Simulation summary

We ran DFT-r2SCAN on Ni12CrHf3 (P4/mmm, tetragonal) and found that its mean Bader basin volume V_Bader of Hf is 11.9 Å³, its mean Bader basin volume V_Bader of Cr is 10.0 Å³ and its mean Bader basin volume V_Bader of Ni is 12.5 Å³.
We ran DFT-r2SCAN on Pa2Ac2O7 (Fd-3m, cubic) and found that its mean Bader basin volume V_Bader of Ac is 21.0 Å³, its mean Bader basin volume V_Bader of Pa is 19.0 Å³ and its mean Bader basin volume V_Bader of O is 14.5 Å³.
When YLaCa2 (P4mm, tetragonal) is calculated with DFT-r2SCAN, the mean Bader basin volume V_Bader of Ca is 28.3 Å³, the mean Bader basin volume V_Bader of La is 48.1 Å³ and the mean Bader basin volume V_Bader of Y is 51.4 Å³.
We ran DFT-r2SCAN on Sn2PtNi5 (I4/mmm, tetragonal) and found that its mean Bader basin volume V_Bader of Ni is 11.8 Å³, its mean Bader basin volume V_Bader of Pt is 17.8 Å³ and its mean Bader basin volume V_Bader of Sn is 14.7 Å³.
We ran r2SCAN+U on Cu4KF8 (C2/m, monoclinic) and found that its mean Bader basin volume V_Bader of K is 20.3 Å³, its mean Bader basin volume V_Bader of Cu is 10.1 Å³ and its mean Bader basin volume V_Bader of F is 14.6 Å³.
We ran DFT-r2SCAN on NiHf2P2 (P6_3/mmc, hexagonal) and found that its mean Bader basin volume V_Bader of Hf is 13.1 Å³, its mean Bader basin volume V_Bader of Ni is 12.2 Å³ and its mean Bader basin volume V_Bader of P is 19.7 Å³.
When MnNb3O6 (C2/m) is calculated with r2SCAN+U, the mean Bader basin volume V_Bader of Mn is 10.4 Å³, the mean Bader basin volume V_Bader of Nb is 12.0 Å³ and the mean Bader basin volume V_Bader of O is 12.0 Å³.
When SnCuTeO6 (C2/c, monoclinic) is calculated with r2SCAN+U, the mean Bader basin volume V_Bader of Cu is 10.2 Å³, the mean Bader basin volume V_Bader of Sn is 10.0 Å³, the mean Bader basin volume V_Bader of Te is 8.5 Å³ and the mean Bader basin volume V_Bader of O is 12.9 Å³.
When Sn4As3Se (C2/m, monoclinic) is calculated with r2SCAN+rVV10, the mean Bader basin volume V_Bader of Sn is 21.9 Å³, the mean Bader basin volume V_Bader of As is 25.8 Å³ and the mean Bader basin volume V_Bader of Se is 27.8 Å³.
We ran DFT-r2SCAN on ScLaSe2 (R3m, rhombohedral) and found that its mean Bader basin volume V_Bader of La is 25.5 Å³, its mean Bader basin volume V_Bader of Sc is 11.7 Å³ and its mean Bader basin volume V_Bader of Se is 30.3 Å³.
When SrPa2Se5 (I4/mcm) is calculated with r2SCAN+rVV10, the mean Bader basin volume V_Bader of Sr is 19.5 Å³, the mean Bader basin volume V_Bader of Pa is 19.9 Å³ and the mean Bader basin volume V_Bader of Se is 29.2 Å³.
We ran DFT-r2SCAN on Er4Si2O7S3 (I4_1/amd, tetragonal) and found that its mean Bader basin volume V_Bader of Er is 13.3 Å³, its mean Bader basin volume V_Bader of Si is 2.7 Å³, its mean Bader basin volume V_Bader of O is 12.8 Å³ and its mean Bader basin volume V_Bader of S is 25.7 Å³.
We ran r2SCAN+U on Fe2O(PO4) (Pnma) and found that its mean Bader basin volume V_Bader of Fe is 8.9 Å³, its mean Bader basin volume V_Bader of P is 2.7 Å³ and its mean Bader basin volume V_Bader of O is 13.8 Å³.
We ran r2SCAN+rVV10 on AgLaGeTe3 (P2_1/m, monoclinic) and found that its mean Bader basin volume V_Bader of Ag is 20.4 Å³, its mean Bader basin volume V_Bader of La is 23.6 Å³, its mean Bader basin volume V_Bader of Ge is 19.9 Å³ and its mean Bader basin volume V_Bader of Te is 37.3 Å³.
We ran DFT-r2SCAN on Zn2Rh3Ta (P4/mmm, tetragonal) and found that its mean Bader basin volume V_Bader of Ta is 12.3 Å³, its mean Bader basin volume V_Bader of Rh is 17.0 Å³ and its mean Bader basin volume V_Bader of Zn is 11.2 Å³.
When C13H16N4O3 (P-1, triclinic) is calculated with r2SCAN+rVV10, the mean Bader basin volume V_Bader of C is 8.2 Å³, the mean Bader basin volume V_Bader of H is 6.0 Å³, the mean Bader basin volume V_Bader of O is 14.8 Å³ and the mean Bader basin volume V_Bader of N is 16.7 Å³.
We ran DFT-r2SCAN on ZnBaCsF6 (Imma, orthorhombic) and found that its mean Bader basin volume V_Bader of Cs is 36.7 Å³, its mean Bader basin volume V_Bader of Ba is 24.6 Å³, its mean Bader basin volume V_Bader of Zn is 7.5 Å³ and its mean Bader basin volume V_Bader of F is 16.3 Å³.
We ran r2SCAN+rVV10 on AgPd5Ba12 (C2/m, monoclinic) and found that its mean Bader basin volume V_Bader of Ba is 46.9 Å³, its mean Bader basin volume V_Bader of Pd is 43.2 Å³ and its mean Bader basin volume V_Bader of Ag is 47.2 Å³.
We ran DFT-r2SCAN on Al2La3Ge2 (Immm, orthorhombic) and found that its mean Bader basin volume V_Bader of La is 26.1 Å³, its mean Bader basin volume V_Bader of Al is 18.7 Å³ and its mean Bader basin volume V_Bader of Ge is 34.0 Å³.
When NaIn2CrCl6 (P21/c) is calculated with r2SCAN+U+rVV10, the mean Bader basin volume V_Bader of Na is 8.6 Å³, the mean Bader basin volume V_Bader of In is 29.4 Å³, the mean Bader basin volume V_Bader of Cr is 9.0 Å³ and the mean Bader basin volume V_Bader of Cl is 28.5 Å³.
We ran DFT-r2SCAN on OsCd3Na3O8 (R-3m, rhombohedral) and found that its mean Bader basin volume V_Bader of Na is 8.2 Å³, its mean Bader basin volume V_Bader of Cd is 15.7 Å³, its mean Bader basin volume V_Bader of Os is 9.4 Å³ and its mean Bader basin volume V_Bader of O is 14.9 Å³.
When Ba2MnGaTe5 (Cmc21) is calculated with r2SCAN+rVV10, the mean Bader basin volume V_Bader of Ba is 28.4 Å³, the mean Bader basin volume V_Bader of Mn is 15.0 Å³, the mean Bader basin volume V_Bader of Ga is 17.8 Å³ and the mean Bader basin volume V_Bader of Te is 43.3 Å³.
We ran DFT-r2SCAN on AlZn2Ni6 (P-62m, hexagonal) and found that its mean Bader basin volume V_Bader of Ni is 12.4 Å³, its mean Bader basin volume V_Bader of Zn is 11.0 Å³ and its mean Bader basin volume V_Bader of Al is 5.1 Å³.
We ran DFT-r2SCAN on AuMg11Y (C2/m, monoclinic) and found that its mean Bader basin volume V_Bader of Y is 22.5 Å³, its mean Bader basin volume V_Bader of Mg is 14.2 Å³ and its mean Bader basin volume V_Bader of Au is 70.2 Å³.